{"formula": "α-aluminum oxide", "case": "C(O), charge +3, spin 1/2, about C1 symmetry, nucleus: Al with 5 O at 1.76 to 2.07 Å and 1 C at 2.16 Å, 2.16 Å from the atom with the most spin", "xc": "DD-PBE0 on HSE06 geometries", "remark": "the isotropic part lacks core polarization", "isotropic component of the aluminum-27 hyperfine interaction [MHz]": 32.2, "axial part b of the aluminum-27 hyperfine interaction (A∥ = A_iso + 2b) [MHz]": 5.40}
{"formula": "2H-aluminum nitride", "case": "C(N)–v(N), charge +1, spin 1/2, about Cs symmetry, nucleus: Al with 4 N at 1.89 Å, 3.13 Å from the atom with the most spin", "xc": "HSE", "remark": "the isotropic part lacks core polarization", "isotropic component of the aluminum-27 hyperfine interaction [MHz]": 8.49, "axial part b of the aluminum-27 hyperfine interaction (A∥ = A_iso + 2b) [MHz]": 0.36}